Simulation summary

Task: estimate the PET-OMat-S (machine-learned potential) result for a neutral N interstitial in La2Zn4InGa3 (P-4m2) (30-atom cell, from the pure elements).
Answer: energy of formation 0.17 eV

Task: estimate the optB88-vdW result for a neutral Ga-on-As antisite (site 3 of 5) in Ga7As5Sb2 (P1) (28-atom cell, from the pure elements) (remark: doubtful: it includes the strain energy of another functional's geometry).
Answer: energy of formation 1.43 eV

Task: estimate the rVV10 result for a neutral selenium antisite on the tungsten site (next to 2 S and 4 Se) in Mo3 S4 Se6 W2 (No. 8) (supercell size: 30 atoms, reference: pure elements).
Answer: energy of formation 4.61 eV

Task: estimate the PET-OMAD-S (machine-learned potential) result for a neutral interstitial boron atom in Al4 La1 (No. 139) (25-atom cell, La-rich growth conditions).
Answer: energy of formation 1.72 eV

Q: What does HSE06+D3(BJ) give for a neutral sulfur antisite on the selenium site (site 3 of 3) in Pt3 S2 Se3 Te1 (No. 8) (supercell size: 27 atoms, reference: pure elements) (remark: doubtful: it includes the strain energy of another functional's geometry)?
A: The energy of formation is -0.01 eV.

Task: estimate the PBEsol result for the neutral molybdenum self-interstitial in Chevrel-phase Mo6SnSe8 (supercell size: 30 atoms, reference: pure elements).
Answer: energy of formation 1.18 eV

Task: estimate the HSE06 result for a neutral bismuth antisite on the tellurium site in Bi2 In5 Te1 (No. 42) (supercell size: 32 atoms, reference: pure elements) (remark: doubtful: it includes the strain energy of another functional's geometry).
Answer: energy of formation 0.58 eV

Task: estimate the MACE-MPA-0 (machine-learned potential) result for a neutral rhodium antisite on the titanium site in Co1 In1 Rh1 Ti1 (No. 119) (supercell size: 32 atoms, reference: pure elements).
Answer: energy of formation 1.57 eV

Task: estimate the MACE-MPA-0 (machine-learned potential) result for a neutral Y vacancy in LaYAl2O6 (Imm2) (40-atom cell, from the pure elements).
Answer: energy of formation 11.16 eV

Task: estimate the HSE06 result for the neutral iridium vacancy in Ir3 La1 Zn2 (No. 191) (supercell size: 36 atoms, reference: pure elements) (remark: doubtful: it includes the strain energy of another functional's geometry).
Answer: energy of formation 1.06 eV

Q: What does r2SCAN give for the neutral platinum vacancy in Ag1 Mg1 Pd1 Pt1 (No. 47) (supercell size: 32 atoms, reference: pure elements)?
A: The energy of formation is 1.42 eV.

Task: estimate the PET-MAD-S 1.6 (machine-learned potential) result for a neutral Ru-on-Zn antisite (site 4 of 4) in Ru2CuZn9 (P4/mmm) (48-atom cell, from the pure elements).
Answer: energy of formation 0.42 eV

Task: estimate the MACE-MPA-0+D3(BJ) (machine-learned potential) result for the neutral gallium self-interstitial in Al1 Ga1 Sb2 (No. 21) (supercell size: 24 atoms, reference: pure elements).
Answer: energy of formation 1.14 eV

Task: estimate the PBEsol result for the neutral fluorine self-interstitial in K2IrF6 (potassium hexafluoroiridate(IV)) (No. 164) (supercell size: 27 atoms, reference: pure elements).
Answer: energy of formation -0.70 eV

Task: estimate the r2SCAN+D4 result for the neutral bismuth self-interstitial in Bi2 Ca2 Cs1 Rb1 (No. 99) (supercell size: 24 atoms, reference: pure elements).
Answer: energy of formation 1.17 eV

Q: What does PET-OMat-S (machine-learned potential) give for the neutral nitrogen vacancy (site 3 of 3) in C2 Hf4 N3 Zr1 (No. 107) (supercell size: 50 atoms, reference: pure elements)?
A: The energy of formation is 3.68 eV.

Q: What does LDA give for a neutral Sn-on-Fe antisite (next to 8 Fe and 3 Sn) in Fe5Sn (P-3m1) (36-atom cell, Sn-rich) (remark: doubtful: it includes the strain energy of another functional's geometry)?
A: The energy of formation is 1.45 eV.

Task: estimate the MS-PBEl result for the neutral manganese vacancy in Cr1 Hf2 Mn3 (No. 166) (supercell size: 24 atoms, reference: pure elements) (remark: doubtful: it includes the strain energy of another functional's geometry).
Answer: energy of formation 2.99 eV

Task: estimate the PBEsol result for a neutral F vacancy in CaH2F4 (Fddd) (28-atom cell, from the pure elements).
Answer: energy of formation 6.44 eV

Task: estimate the r2SCAN+rVV10 result for a neutral scandium antisite on the magnesium site in Mg3 O1 Sc6 (No. 166) (supercell size: 40 atoms, reference: pure elements).
Answer: energy of formation -0.13 eV

Task: estimate the PBEsol result for a neutral Ta-on-Ru antisite in TaRu2Pt (P4/mmm) (32-atom cell, from the pure elements).
Answer: energy of formation 0.18 eV

Task: estimate the r2SCAN result for the neutral palladium vacancy in Pb1 Pd1 Th1 (No. 216) (supercell size: 24 atoms, reference: pure elements).
Answer: energy of formation 1.94 eV

Task: estimate the PET-OMat-S (machine-learned potential) result for the neutral palladium vacancy in Ba1 La1 Pd2 Sb2 (No. 164) (supercell size: 24 atoms, reference: pure elements).
Answer: energy of formation 1.16 eV

Q: What does PBEsol give for the neutral indium vacancy in Bi1 In2 Sb1 (No. 122) (supercell size: 32 atoms, reference: pure elements) (remark: doubtful)?
A: The energy of formation is 1.52 eV.

Q: What does HSE06 give for a neutral Ba vacancy in BaZn2Si2 (I4/mmm) (25-atom cell, from the pure elements) (remark: doubtful: it includes the strain energy of another functional's geometry)?
A: The energy of formation is 3.22 eV.

Task: estimate the r2SCAN+D3(BJ) result for the neutral silver self-interstitial in Ag1 C1 N1 O1 (No. 63) (supercell size: 32 atoms, reference: pure elements).
Answer: energy of formation 2.09 eV

Task: estimate the HSE06 result for a neutral Zr-on-Y antisite (site 2 of 3) in Y5ZrSb6 (C2/m) (36-atom cell, from the pure elements) (remark: doubtful: it includes the strain energy of another functional's geometry).
Answer: energy of formation 1.71 eV

Task: estimate the HSE06 result for a neutral Sn-on-Ge antisite (next to 1 Si and 3 Sn) in Sn3GeSi2 (Cm) (36-atom cell, from the pure elements) (remark: doubtful: it includes the strain energy of another functional's geometry).
Answer: energy of formation 0.19 eV

Q: What does PET-OMAD-S (machine-learned potential) give for the neutral mercury self-interstitial in Hg1 Mg1 Se2 (No. 11) (supercell size: 32 atoms, reference: pure elements)?
A: The energy of formation is 1.57 eV.

Q: What does HSE06 give for the neutral scandium vacancy (next to 8 Pd and 6 Sc) in Ir1 Pd3 Sc4 (No. 123) (supercell size: 32 atoms, reference: pure elements) (remark: doubtful: it includes the strain energy of another functional's geometry)?
A: The energy of formation is 2.48 eV.

Q: What does HSE06 give for the neutral antimony vacancy (site 1 of 4) in Ge2 S1 Sb4 Te7 (No. 8) (supercell size: 42 atoms, reference: pure elements) (remark: doubtful: it includes the strain energy of another functional's geometry)?
A: The energy of formation is 1.56 eV.

Task: estimate the r2SCAN result for a neutral N interstitial in BaGe3 (I4/mmm) (32-atom cell, from the pure elements).
Answer: energy of formation 0.54 eV